Computed values

[binary-encounter-Bethe (BEB) theory on Hartree-Fock orbitals with an ωB97M-V threshold] gaseous Ge(SMe)4, name: tetrakis(methanethiolato)germane (remark: not checked against measurements): peak electron-impact total ionization cross section (TICS) = 29.1 Å², incident electron energy at maximum ionization cross section = 66 eV
[PBE0-D3(BJ)] gas-phase reaction Co(Me-amd)3 + H2O → Co(OH)(Me-amd)2 + HMe-amd, Me-amd: N,N'-dimethylacetamidinato (remark: not checked against measurements; the saddle lies below the separated products; the products need a change of spin; the barrier from the reactants' complex may be much higher): one-step enthalpic barrier at 298 K, measured from the isolated reactants = 41.7 kJ/mol, activation entropy at 298 K and 1 bar for a single step, relative to separated reactants = -171 J/(mol K)